Simulation summary

We ran ωB97M-V//r²SCAN+rVV10 on SF₆/hydroxylated anatase TiO₂(001), terminal OH density 4.7 nm⁻² (coverage 0.78 per nm², intact) (remark: not checked against measurements; the real surface's reconstruction is left out) and found that its E_ads (negative for stable adsorption) is -0.31 eV. When an O atom (neighbours Zn at 1.97 Å (which has 5 O), Zn at 2.00 Å (4 O), Zn at 2.05 Å (4 O), In at 2.07 Å (5 O); 2.44 Å from the defect) at interstitial H (charge -1; as H on metal; nearest metals Zn at 1.6 Å, Zn at 1.8 Å, In at 2.7 Å, In at 2.7 Å and Zn at 3.2 Å) in amorphous InGaZnO4 is calculated with HSE06 on r²SCAN geometries (remark: such values missed their lab check; a learned potential made the glass; usually not the lowest form at this charge; includes a lasting rearrangement of the glass), the ¹⁷O NMR quadrupolar coupling parameter C_Q is -2.74 MHz and the quadrupolar asymmetry parameter ηQ is 0.64. When bcc Mo Σ5 (210)[001] symmetrical tilt grain boundary with Al impurity (one solute atom per 0.89 nm²) is calculated with DFT-PBEsol (remark: only its sign in r2SCAN was checked against measurements), the free-surface minus interface segregation energy per solute atom (Rice-Wang, negative = embrittling), with the most stable site on either fracture surface is -1.10 eV. When the aqueous reaction Si(OH)2(NH2)(OSiH3) + H3PO4 → Si(OH)2(NH2)(OP(O)(OH)2) + SiH3(OH) (undissociated molecules at 1 mol/L in pure water, no explicit solvent) is calculated with r²SCAN-D4/SMD//B3LYP-D4 (remark: checked against only a few measurements), the free energy of reaction ΔGr (T = 25 °C) is -4.4 kJ mol⁻¹.